Calculated properties

formula	system	theory	remark	reaction enthalpy at 298 K [eV]
reaction Ni(EtCp)2(g) + 5 chd(g) → Ni(s) + 2 EtCpH(g) + 5 C6H6(g) + 4 H2(g)	EtCpH: 1-ethylcyclopentadiene, chd: 1,3-cyclohexadiene	ωB97M-V with measured sublimation enthalpies	this method missed its lab check	-1.97
reaction 5 Mo((CH3)3CN)2(N(CH3)2)2(g) + 3 SiHCl3(g) → Mo5Si3(s) + 15/2 CH3C(CH2)CH3(g) + 10 CH3NCH2(g) + 10 HCN(g) + 12 H2(g) + 9 HCl(g)	-	ωB97M-V with measured sublimation enthalpies and rev-vdW-DF2's formation energy of the solid	this method missed its lab check	26.67
reaction 11/2 Al(N(CH3)2)3(g) + Ni(CH2CHCH2)Cp(g) → NiAl3(s) + 5/2 AlCp(g) + 12 CH3NCH2(g) + 9/2 HCN(g) + 16 H2(g)	-	ωB97M(2) with measured sublimation enthalpies and rev-vdW-DF2's formation energy of the solid	the same calculation in ωB97M-V missed its lab check	27.91
the reaction 2 Ni(Me-amd)2(g) + SiH3CH3(g) → Ni2Si(s) + 4 CH3NC(CH3)NCH2(g) + 7/2 H2(g) + CH3(g)	Me-amd: N,N'-dimethylacetamidinate	ωB97M-V with measured sublimation enthalpies and rev-vdW-DF2's formation energy of the solid	this method missed its lab check	3.08
Ti5Si3 deposition via 5 TiCl4(g) + 13 SiH3N(CH3)2(g) → Ti5Si3(s) + 13 CH3NCH2(g) + 10 SiCl2(g) + 26 H2(g)	-	ωB97M(2) with measured sublimation enthalpies and rev-vdW-DF2's formation energy of the solid	the same calculation in ωB97M-V missed its lab check	31.83
reaction 1/2 [Cu(Me-amd)]2(g) + Zn(C2H5)2(g) → Cu(s) + Zn(Me-amd)(C2H5)(g) + 1/2 C2H4(g) + 1/2 C2H6(g)	Me-amd: N,N'-dimethylacetamidinate	ωB97M-V with measured sublimation enthalpies	this method missed its lab check	-0.92
reaction W((CH3)3CN)2(N(CH3)2)2(g) + CH3CH2OH(g) → W(s) + 2 CH3NCH2(g) + CH3CHO(g) + 2 CH3CN(g) + 4 CH4(g)	-	ωB97M(2) with measured sublimation enthalpies	the same calculation in ωB97M-V missed its lab check	3.24
reaction MoF6(g) + 3/2 SiHCl3(g) + 3/2 H2(g) → Mo(s) + 3/2 SiF4(g) + 9/2 HCl(g)	-	ωB97M-V with measured sublimation enthalpies	this method missed its lab check	-5.01
reaction Ni(CO)4(gas) + 2 Si2H6(gas) ⟶ NiSi2(solid) + 4 CO(gas) + 2 H2(gas) + 2 SiH4(gas)	-	ωB97M-V with measured sublimation enthalpies and rev-vdW-DF2's formation energy of the solid	this method missed its lab check	-0.98
reaction Ir(CH2CHCH2)(CO)3(g) + 3 (CH3)2NNH2(g) → Ir(s) + 3 CH3NCH2(g) + 3 HCN(g) + 3 CO(g) + 11/2 H2(g)	-	CCSD(T) with measured sublimation enthalpies	-	4.57
reaction of one gaseous Pt(CH3)2(CO)2 with one gaseous O2 to give solid platinum plus 4 gaseous CO and 3 gaseous H2	-	CCSD(T) with measured sublimation enthalpies	-	-2.19
reaction Ru(PhEt)(chd)(g) + 16 H2O(g) → Ru(s) + C6H6(g) + 8 CO2(g) + 22 H2(g)	PhEt: ethylbenzene, chd: 1,3-cyclohexadiene	CCSD(T) with measured sublimation enthalpies	-	6.89